In2MnSnTe4 (I-42m), biaxially strained by -0.8% in the (001) plane
functional: MACE-MPA-0 (machine-learned potential)
V/N: 32.4 Å³ per atom

Fe2PtNi5 (Pmm2), ε_[001] = +1%, uniaxial
functional: EAM (force field)
V/N: 11.3 Å³ per atom

GeSiO4 (P2_1), (001) plane strained biaxially by -1.5%, remaining dimensions unchanged
functional: rVV10
remark: doubtful: it includes the strain energy of another functional's geometry
strain energy Es: -1.421 meV per atom

iron palladium (R-3m)
functional: DFT-PBEsol
density of states within about 0.2 eV of the Fermi energy: 0.830 states/eV per atom
avg. Fermi velocity vF: 3.943 10⁵ m/s
DOS spin polarization near EF: -66.84 %
largest local spin magnetic moment μ_spin: 2.845 Bohr magnetons
relative energy vs. the P3m1 polymorph: -11.85 meV per atom
experiment: FePd (P4/mmm): ordered moment = 2.9 μB (for Fe, neutron diffraction)

Al4PAs2Sb (Pmm2), ε_[100] = +1.6%, uniaxial
functional: DFT-PBE
strain energy Es: 1.876 meV per atom
tension-positive uniaxial stress: 1.550 GPa

Na2LiSbO4 (P-6m2), +1% biaxial strain in the (0001) plane
functional: DFT-PBE
strain energy Es: 1.311 meV per atom
mean in-plane stress (negative in compression): 1.557 GPa

Co2GeSi (P2_1), ε_[100] = +1%, uniaxial
functional: CHGNet 0.3.0+D3(BJ) (machine-learned potential)
strain energy Es: 0.414 meV per atom
tension-positive uniaxial stress: 1.159 GPa

MnCr2VO8 (C2/m)
functional: PBE+U
total magnetic moment per atom: 0.67 μB/atom